According to DFT (PBEsol), ZnAc2O4 (I4/mmm) (-0.5% biaxial strain in the (001) plane) has an electron effective mass m* of 0.48 m_0.
According to rigid-ion Morse (force field), CaGe4O9 (C2) ((010) biaxial strain, ε = +1%) has a strain energy Es of 1.790 meV atom⁻¹ and a direction-averaged in-plane stress σip (positive for tension) of 2.263 GPa.
At the OFR2 level, Al3Pd2RhY2La (Amm2) (+1.5% uniaxial deformation along [001]) shows an electronic density of states near the Fermi level (within about 0.2 eV) of 0.699 states/eV per atom.
At the MACE-MPA-0 (machine-learned potential) level, ZrCoGe (P63/mmc) shows a formation energy per atom of -0.60 eV atom⁻¹.
At the r²SCAN+D3(BJ) level, C7H9NO6S (P-1) (at 0.5 GPa) shows a calculated lowest direct band-gap energy E_dir of 3.590 eV.
According to PET-MAD-S 1.6 (machine-learned potential), In2ScYN4 (I-4m2) has a VRH shear modulus G of 106.2 GPa, a polycrystalline Young's modulus (Hill) of 267.4 GPa, an elastic stiffness constant C11 of 303.6 GPa, an elastic stiffness constant C12 of 107.8 GPa, an elastic stiffness constant C13 of 134.2 GPa and an elastic stiffness constant C33 of 307.6 GPa.
According to DFT (PBEsol), GeSi5 (P-3m1) (remark: without LO-TO splitting) has a top zone-centre optical mode of 503 cm⁻¹.
According to DFT (LDA), AgHfSiAs (P4/nmm) has a calculated electronic band gap of 0.00 eV.